{"formula": "Sc3S2", "sg": "R-3m", "xc": "BEEF-vdW", "density of states within about 0.2 eV of the Fermi level [states/eV per atom]": 0.951}
{"formula": "Zr2CoRh", "sg": "P4/mmm", "xc": "HSE06 hybrid DFT", "density of states within about 0.2 eV of the Fermi level [states/eV per atom]": 0.540, "spin polarisation near the Fermi level [%]": 37.43, "shear modulus (Hill average) [GPa]": 53.93, "Young's modulus (Hill average) [GPa]": 144.5, "elastic constant C11 [GPa]": 207.2, "elastic constant C12 [GPa]": 143.6}
{"formula": "Ag2HgSiSe3Te", "sg": "#8", "case": "+1.5% biaxial strain in the (001) plane, other dimensions held", "xc": "vdW-DF3-opt2", "density of states within about 0.2 eV of the Fermi level [states/eV per atom]": 0.077}
{"formula": "IrO2", "sg": "P42/mnm", "case": "+2% uniaxial strain along [100]", "xc": "rev-vdW-DF2", "density of states within about 0.2 eV of the Fermi level [states/eV per atom]": 0.512, "energy relative to the unstrained cell [meV/atom]": 1.078, "uniaxial stress, positive in tension [GPa]": 1.692}
{"formula": "Ta6O", "sg": "#12", "xc": "HSE06 hybrid DFT", "density of states within about 0.2 eV of the Fermi level [states/eV per atom]": 0.409}
{"formula": "PdPtNi2GeSi", "sg": "P4mm", "case": "-2.4% uniaxial strain along [110], other dimensions held", "xc": "r²SCAN+rVV10", "density of states within about 0.2 eV of the Fermi level [states/eV per atom]": 0.162, "energy relative to the unstrained cell [meV/atom]": 8.121, "uniaxial stress, positive in tension [GPa]": -8.805}
{"formula": "MgZrPdAg", "sg": "#216", "xc": "DFT (PBEsol)", "density of states within about 0.2 eV of the Fermi level [states/eV per atom]": 0.773, "mean Fermi velocity [10⁵ m/s]": 4.015, "shear modulus (Hill average) [GPa]": 34.23, "Young's modulus (Hill average) [GPa]": 93.67, "elastic constant C11 [GPa]": 147.9, "elastic constant C12 [GPa]": 103.8}
{"formula": "Nb4CuGa", "sg": "#97", "xc": "r²SCAN-L", "density of states within about 0.2 eV of the Fermi level [states/eV per atom]": 0.828}
{"formula": "Y2RhPd", "sg": "Fm-3m", "xc": "vdW-DF3-opt2", "density of states within about 0.2 eV of the Fermi level [states/eV per atom]": 0.526, "mean Fermi velocity [10⁵ m/s]": 6.425}
{"formula": "Pb2CuO2F2", "sg": "I4/mmm", "case": "on the lattice of Ba2CuO2F2", "xc": "DFT-LDA", "density of states within about 0.2 eV of the Fermi level [states/eV per atom]": 0.140}
{"formula": "Hf2V3Ag", "sg": "#166", "xc": "WC", "density of states within about 0.2 eV of the Fermi level [states/eV per atom]": 1.110}
{"formula": "TaMoIr2", "sg": "#65", "xc": "optB88-vdW", "density of states within about 0.2 eV of the Fermi level [states/eV per atom]": 0.758, "mean Fermi velocity [10⁵ m/s]": 5.416}
{"formula": "ScZr2N3", "sg": "P-3m1", "xc": "DFT (PBEsol)", "density of states within about 0.2 eV of the Fermi level [states/eV per atom]": 0.263, "shear modulus (Hill average) [GPa]": 167.9, "Young's modulus (Hill average) [GPa]": 411.3, "elastic constant C12 [GPa]": 133.6, "elastic constant C13 [GPa]": 150.1, "elastic constant C33 [GPa]": 444.2}
{"formula": "MnZnSi", "sg": "#139", "xc": "HSE12s", "density of states within about 0.2 eV of the Fermi level [states/eV per atom]": 0.430, "spin polarisation near the Fermi level [%]": -16.71, "largest spin moment on one atom [μB]": 4.461}
{"formula": "AuAs", "sg": "#11", "xc": "HSE06 hybrid DFT", "density of states within about 0.2 eV of the Fermi level [states/eV per atom]": 0.374, "mean Fermi velocity [10⁵ m/s]": 11.58}
{"formula": "NbAlN2", "sg": "#141", "xc": "HSE06 hybrid DFT", "density of states within about 0.2 eV of the Fermi level [states/eV per atom]": 0.169}
{"formula": "ErCoZn", "sg": "#74", "xc": "MGGAC", "density of states within about 0.2 eV of the Fermi level [states/eV per atom]": 0.773, "spin polarisation near the Fermi level [%]": -23.78, "largest spin moment on one atom [μB]": 2.851}
{"formula": "δ-WN", "sg": "P-6m2", "xc": "r2SCAN meta-GGA", "density of states within about 0.2 eV of the Fermi level [states/eV per atom]": 0.494, "mean Fermi velocity [10⁵ m/s]": 7.363}
{"formula": "PdSn", "sg": "#198", "xc": "TM", "density of states within about 0.2 eV of the Fermi level [states/eV per atom]": 0.296}
{"formula": "Au2Cu2SnSb", "sg": "#160", "xc": "r2SCAN meta-GGA", "density of states within about 0.2 eV of the Fermi level [states/eV per atom]": 0.343, "Drude plasma energy (mean over directions) [eV]": 5.523, "Drude plasma energy (in the basal plane) [eV]": 5.992, "Drude plasma energy (along c) [eV]": 4.440, "resistivity times mean free path, ρλ (mean over directions) [10⁻¹⁶ Ω m²]": 14.43, "resistivity times mean free path, ρλ (in the basal plane) [10⁻¹⁶ Ω m²]": 12.66}
{"formula": "Co3Ge", "sg": "#139", "xc": "HSE06 hybrid DFT", "density of states within about 0.2 eV of the Fermi level [states/eV per atom]": 0.226, "spin polarisation near the Fermi level [%]": 16.11, "largest spin moment on one atom [μB]": 1.794}
{"formula": "In5N2AsSb2", "sg": "#8", "xc": "DFT-LDA", "density of states within about 0.2 eV of the Fermi level [states/eV per atom]": 0.122}
{"formula": "Hf3ScAg4", "sg": "#107", "xc": "r2SCAN meta-GGA", "density of states within about 0.2 eV of the Fermi level [states/eV per atom]": 0.613}
{"formula": "GeNbSi2C3Sn", "sg": "#8", "case": "on the lattice of GePbSi2C3Sn", "xc": "r²SCAN+SOC", "density of states within about 0.2 eV of the Fermi level [states/eV per atom]": 0.466}